formula & symmetry & case & method & remark & vacancy–solute binding energy, positive for attraction [eV] \\
\hline
Ni2Al3 & P-3m1, #164 & vacancy-mediated Pd diffusion, on the Al sublattice, in a pair with one Al vacancy & RPBE on r2SCAN geometries & not checked against measurements; the host rearranges differently round the pair and the lone vacancy; in the lowest pair an atom of Ni has filled the Al vacancy and left its own site empty & 0.33 \\